DFT (r2SCAN) run on zirconium(IV) oxide (P2_1/c), (010) cleavage, baddeleyite polymorph, lattice parameters a < b < c, monoclinic angle 99°, split between atomic planes spaced by 0.08 Å to give two oxygen-terminated surfaces finished: rigid separation energy (at a rigid opening of 0.15 Å) = 0.183 J/m², rigid separation energy (at a rigid opening of 0.3 Å) = 0.630 J/m², rigid separation energy (at a rigid opening of 0.45 Å) = 1.214 J/m², rigid separation energy (at a rigid opening of 0.56 Å) = 1.677 J/m², rigid separation energy (at a rigid opening of 0.6 Å) = 1.846 J/m², rigid separation energy (at a rigid opening of 0.8 Å) = 2.663 J/m²